formula & space group & system & functional & remark & result & experiment \\
\hline
BiSCl & P21/m & - & r²SCAN & - & high-frequency dielectric constant ε$_{∞}$ (r2SCAN) 7.16 & - \\
CaHBr & P4/nmm & - & r²SCAN & - & crystallographic density D$_{x}$ 3.32 g/cc; decomposition energy ΔE$_{d}$ (compound minus competing phases) -36 meV atom⁻¹; energy of cohesion 3.45 eV atom⁻¹ & density = 3.41 g/cm³ (PbFCl type) \\
K$_{2}$SrBr$_{4}$ & #122 & - & r²SCAN & - & formation energy per atom -2.16 eV atom⁻¹ & - \\
Pb(HF$_{2}$)F & #11 & - & HSE06 & - & calculated smallest valence-to-conduction band separation at the same k-point 6.35 eV & - \\
Ca$_{3}$MgV$_{2}$O$_{9}$ & #15 & - & r²SCAN & - & calculated smallest valence-to-conduction band separation at the same k-point 2.52 eV & - \\
ZnNiF$_{6}$ & #148 & - & DD-RSH-CAM & - & calculated band gap energy E$_{g}$ from DD-RSH-CAM 6.25 eV & - \\
(110)-oriented Mg(NH$_{2}$)$_{2}$ surface & #122 & - & r²SCAN+rVV10 & - & ionisation energy 4.86 eV & - \\
(001)-oriented CsRh$_{2}$As$_{2}$ surface & #139 & - & r²SCAN+rVV10 & - & surface energy 0.48 J/m² & - \\
Ca$_{2}$MgZn$_{2}$ & #127 & - & r²SCAN & - & crystallographic density D$_{x}$ 3.08 g/cc; decomposition energy ΔE$_{d}$ (compound minus competing phases) 32 meV atom⁻¹; energy of cohesion 1.97 eV atom⁻¹; DOS at the Fermi level 0.75 per eV per atom & - \\
Mg2Zr3 & P-3m1 & - & r²SCAN & - & net spin moment 0.00 μ_B/atom & - \\
Ba$_{2}$BiScO$_{6}$ & #225 & - & r²SCAN & - & formation energy per atom -2.68 eV atom⁻¹ & - \\
DyScS3 & Pnma & - & r²SCAN & - & crystallographic density D$_{x}$ 4.76 g/cc; decomposition energy ΔE$_{d}$ (compound minus competing phases) 3 meV atom⁻¹ & - \\
(110)-oriented cubic Laves phase CuBe$_{2}$ surface & - & - & PBE & - & surface energy 2.24 J/m² & - \\
GaP, doped with 10^16.9 cm⁻³ Zn, grown at 1000 °C with anion share 0.6 & - & - & VASP (PBEsol with hybrid band edges) & - & log10 of the free hole concentration p in cm⁻³ 16.88; compensating charge density (log10 of the value in cm⁻³) 14.39; log₁₀ solid solubility (cm⁻³) 19.86; thermodynamic supersaturation -1.34 eV & - \\
Li$_{4}$(SO$_{4}$)S & #5 & - & r²SCAN & - & net spin moment 0.00 μ_B/atom & - \\
β-Ga$_{2}$O$_{3}$ & #12 & - & DD-r²SCANH with spin-orbit coupling & - & calculated energy band gap 5.58 eV & band gap = 4.9 eV (direct) \\
BaY2PtO5 & P4/mbm & (101) surface & r²SCAN & - & ionisation energy 4.33 eV & - \\
Pb$_{4}$O$_{3}$IF & #136 & - & r²SCAN+rVV10 & - & calculated energy band gap 1.53 eV & - \\
SnP$_{2}$O$_{6}$ & #5 & - & r²SCAN+rVV10 & - & net spin moment 0.00 μ_B/atom & - \\
(111)-oriented Pt$_{2}$Au surface & #227 & - & PBE & - & surface energy 0.93 J/m² & - \\
(21-30)-oriented InAlO$_{3}$ surface & #194 & - & r²SCAN+rVV10 & - & surface energy 1.65 J/m² & - \\
AlOF & #31 & - & r²SCAN & - & shear modulus of elasticity 68 GPa; Young's modulus E 176 GPa & - \\
ThPt2Ge2 & P4/nmm & - & r²SCAN+rVV10 & - & net spin moment 0.00 μ_B/atom & - \\
Pd3Ga4 & Im-3m & - & r²SCAN & - & calculated energy band gap 0.00 eV & - \\
strained Pt/Co$_{2}$/Ir$_{1}$/Au$_{1}$ heterostructure (ε = −2.5%) & - & - & PBEsol & - & strain energy per unit area of the magnetic layer and its cap 1.49 J/m² & - \\
Mg$_{2}$Ni$_{2}$Al & #139 & - & r²SCAN & - & crystallographic density D$_{x}$ 4.40 g/cc; energy of cohesion 3.60 eV atom⁻¹; DOS at the Fermi level 0.478 per eV per atom & - \\
GaN, doped with 10^15.5 cm⁻³ Mg, grown at 800 °C with anion share 1 and 10^0 bar of hydrogen, annealed at 800 °C & - & - & HSE (33% exact exchange) & hydrogen from H2 or its compound with the anion, whichever gives it the lower chemical potential & acceptor energy level 0.461 eV & - \\
K$_{2}$ZnSi$_{2}$O$_{6}$ & #20 & ion: Mn2+ & r²SCAN+U, scaled to measurement & - & r²SCAN+U emission energy E$_{em}$ of Mn²⁺ 2.26 eV & - \\
Sr$_{2}$IrTaO$_{6}$ & #12 & Na at the Sr position & a hydrogen-like model (on r²SCAN's band mass) & a hydrogen-like estimate & energy of the defect's acceptor level (E$_{VBM}$ = 0) 0.11 eV; depth ΔE of the deepest defect level from the closer of E$_{c}$ and E$_{v}$ 0.11 eV & - \\
sinhalite (MgAlBO$_{4}$) & - & - & r²SCAN & - & hole self-trapping energy 0.94 eV; self-trapped hole (STH) level above E$_{v}$ 2.46 eV & - \\
SnS, doped with 10^19.55 cm⁻³ Na, grown at 500 °C with anion share 1 & - & - & VASP (PBEsol with hybrid band edges) & - & log10 of the free hole concentration p in cm⁻³ 19.59; compensating charge density (log10 of the value in cm⁻³) 13.44; thermodynamic supersaturation -0.243 eV & - \\
Co$_{2}$PtCu & #129 & - & r²SCAN & - & calculated energy band gap 0.00 eV & - \\